Simulation summary

With crystal optics for second-harmonic generation (r²SCAN's bands, shifted to HSE06's gap), we obtain for NaPS3 (P21) (wavelength: 1550) a SHG walk-off angle (best PM direction, 1550 nm fundamental) of 4.7 °, a birefringence at 1550 nm of 0.164 and a short-wavelength phase-matching limit of the SHG output of 360 nm.